Within PBEsol+D3(BJ), gallium-site magnesium (site 1 of 6) in trigonal As1 Ga6 N3 P2 (space group P3m1) (16.7% Mg substitution) is found to have a density of states within about 0.4 eV of the Fermi level of 0.154 states/eV per atom.
Titanium-site gallium in cubic strontium titanate (space group Pm-3m) (substitution level 1/8) was studied in DFT-r2SCAN, where its lattice constant a equals 3.907 Å, its mean distance from the doped site to its 6 nearest neighbours equals 1.978 Å and its change in volume per atom equals 0.009 %.
An isolated sheet of hexagonal boron nitride (space group P-6m2) (N = 2 layers) was studied in PW91 (remark: doubtful), where its electron affinity equals 1.45 eV. Experimentally, BN (cubic, F-43m) has an electron affinity of -0.3 eV.
Within DFT-PBE, the (11-20) surface of Sn2Si3C4Ge (space group P3m1) (3.4 Å film) is found to have a theoretical band gap of 0.89 eV.
Within PW91, a neutral boron vacancy defect in rhombohedral B1 Be2 F2 O3 Rb1 (space group R32) (36-site supercell) is found to have a net spin moment of the cell of 3 μB and a largest spin moment on one atom of 0.514 μB.
Within DFT-r2SCAN, trigonal Al3 N2 P1 (space group P3m1) is found to have a density of states within about 0.4 eV of the Fermi level of 0.092 states/eV per atom.
tetragonal C2 Hf1 Ta1 (space group P4/mmm) was studied in optB88-vdW, where its density of states within about 0.2 eV of the Fermi level equals 0.269 states/eV per atom and its mean Fermi velocity equals 7.964 10⁵ m/s.
Within r²SCAN+rVV10, an isolated sheet of brucite H₂MgO₂ (N = 2 layers) is found to have an electron affinity of 0.63 eV.